Computed values

At the r2SCAN+D3(BJ)+SOC level, ordered Sc5Sb1.5As1.5 [P-62m] shows an electronic density of states near the Fermi level (within about 0.4 eV) of 0.745 states/eV per atom.

According to OFR2, Mg_In^× in InNi3Mg2 [P6_3/mmc] (36-atom simulation cell) has an electronic density of states near the Fermi level (within about 0.4 eV) of 0.694 states/eV per atom.

According to WC, Al5Mo [P6_322] has an electronic density of states near the Fermi level (within about 0.4 eV) of 0.192 states/eV per atom.

According to BEEF-vdW, Ta_Y (next to 10 Ga and 3 Ni) in Ga4NiRuY2 [Amm2] (1-in-8 replacement) has an electronic density of states near the Fermi level (within about 0.4 eV) of 0.608 states/eV per atom.

At the vdW-DF level, Li_Ca in Cu2CaO3 [Pmmn] (1-in-8 replacement) shows an electronic density of states near the Fermi level (within about 0.4 eV) of 0.266 states/eV per atom.

According to DFT (r2SCAN), Re_Mo in AlMo2TiC2 [P6_3/mmc] (1-in-16 replacement) has an electronic density of states near the Fermi level (within about 0.4 eV) of 0.431 states/eV per atom.

According to DFT (PBEsol), Se_O (site 2 of 5) in WY3O7 [C222_1] (1-in-28 replacement) has an electronic density of states near the Fermi level (within about 0.4 eV) of 0.062 states/eV per atom.

According to DFT (PBEsol), P_Ge in GeSi12C [R3m] (1-in-4 replacement) has an electronic density of states near the Fermi level (within about 0.4 eV) of 0.123 states/eV per atom.

According to MS-PBEl, Al_Co^× in Al3CoSc2 [P6_3/mmc] (36-atom simulation cell) has an electronic density of states near the Fermi level (within about 0.4 eV) of 0.636 states/eV per atom.

At the r2SCAN+SOC level, I substituting for Se in La3Se4 [I-43d] (1 in 16) shows an electronic density of states near the Fermi level (within about 0.4 eV) of 0.711 states/eV per atom.

At the DFT (PBEsol) level, Au_Cu in Cu2MgSbS4 [I-42m] (1-in-8 replacement) (remark: doubtful: the average over energy may be far from the value at the Fermi level itself, and can even change the other way) shows an electronic density of states near the Fermi level (within about 0.4 eV) of 0.316 states/eV per atom.

At the TM level, ordered WGe0.75Si1.25 [Amm2] shows an electronic density of states near the Fermi level (within about 0.4 eV) of 0.173 states/eV per atom.

According to hybrid DFT (HSE06), Ni_Cu in CuPSe [Pnma] (1-in-8 replacement) has an electronic density of states near the Fermi level (within about 0.4 eV) of 0.133 states/eV per atom.

At the hybrid DFT (HSE06) level, SnHgCu2Se2Te2 [C2] shows an electronic density of states near the Fermi level (within about 0.4 eV) of 0.026 states/eV per atom.

At the GAM level, a neutral Mn vacancy in a sheet of CrMnSe4 (36-atom cell) shows an electronic density of states near the Fermi level (within about 0.4 eV) of 0.484 states/eV per atom, an electron spin polarization in an energy window around EF of 53.84 %, a total magnetic moment per cell of 25.09 μB and a largest local magnetic moment (spin contribution) of 3.408 μB.

At the hybrid DFT (HSE06) level, ordered BaIn0.5Ga1.5 [Fmmm] shows an electronic density of states near the Fermi level (within about 0.4 eV) of 0.467 states/eV per atom.

At the DFT (PBEsol) level, v_O^× (site 3 of 5) in V4MgO10 [P-1] (30-atom simulation cell) shows an electronic density of states near the Fermi level (within about 0.4 eV) of 0.342 states/eV per atom, an electron spin polarization in an energy window around EF of 81.53 %, a total magnetic moment per cell of 6 μB and a largest local magnetic moment (spin contribution) of 1.058 μB.

At the DFT (PBEsol) level, Cu_Ge^× in Cu5Pt2Ge [Pbam] (32-atom simulation cell) shows an electronic density of states near the Fermi level (within about 0.4 eV) of 0.293 states/eV per atom.

At the DFT (PBEsol) level, F_i^× in In2IrO6 [Pnnm] (36-atom simulation cell) shows an electronic density of states near the Fermi level (within about 0.4 eV) of 0.525 states/eV per atom.

At the r2SCAN-L level, Ta3Ti3C4Si2 [P-3m1] shows an electronic density of states near the Fermi level (within about 0.4 eV) of 0.355 states/eV per atom.

According to DFT (PBEsol), Nb_V^× (next to 8 V) in Mo2V5Nb [I4/mmm] (32-atom simulation cell) has an electronic density of states near the Fermi level (within about 0.4 eV) of 1.264 states/eV per atom.

According to HSE03, W_Nb^× in WNb3 [R-3m] (32-atom simulation cell) has an electronic density of states near the Fermi level (within about 0.4 eV) of 0.967 states/eV per atom.

According to DFT (PBEsol), Co_Ge in TaGe2 [P3_212] (1-in-18 replacement) has an electronic density of states near the Fermi level (within about 0.4 eV) of 0.406 states/eV per atom, an electron spin polarization in an energy window around EF of -8.77 %, a total magnetic moment per cell of 0.639 μB and a largest local magnetic moment (spin contribution) of 0.566 μB.

According to hybrid DFT (HSE06), Ru_Ga^× in GaRu4Ti5 [P4/mmm] (40-atom simulation cell) has an electronic density of states near the Fermi level (within about 0.4 eV) of 0.287 states/eV per atom.

At the r2SCAN-L level, InNaGe [F-43m] shows an electronic density of states near the Fermi level (within about 0.4 eV) of 0.075 states/eV per atom.

At the hybrid DFT (HSE06) level, W_Mo in Zn2MoHf2 [Cmmm] (1-in-7 replacement) shows an electronic density of states near the Fermi level (within about 0.4 eV) of 0.520 states/eV per atom.

According to r2SCAN+rVV10, V_Al^× in Al2W3Zr3C4 [P-3m1] (48-atom simulation cell) has an electronic density of states near the Fermi level (within about 0.4 eV) of 0.377 states/eV per atom.

At the r2SCAN+D3(BJ) level, monoclinic TaTe2 [C2/m] shows an electronic density of states near the Fermi level (within about 0.4 eV) of 0.375 states/eV per atom.

According to r2SCAN+SOC, Cd_Mg in ZnNiHfMg [F-43m] (1-in-8 replacement) has an electronic density of states near the Fermi level (within about 0.4 eV) of 0.484 states/eV per atom.

According to DFT (r2SCAN), Pb2ScBa3O9 [P-3m1] has an electronic density of states near the Fermi level (within about 0.4 eV) of 0.682 states/eV per atom.

According to DFT-LDA, hexagonal Mn3Ge [P6_3/mmc] has an electronic density of states near the Fermi level (within about 0.4 eV) of 1.465 states/eV per atom, an electron spin polarization in an energy window around EF of -7.52 % and a largest local magnetic moment (spin contribution) of 2.193 μB. In experiments on Mn3Ge (P63/mmc), the ordered moment is 2.4 μB (D0_19, for Mn, 77 K, composition Mn3.4Ge).

At the DFT-LDA level, CuAu14Mg [P4/mmm] shows an electronic density of states near the Fermi level (within about 0.4 eV) of 0.290 states/eV per atom.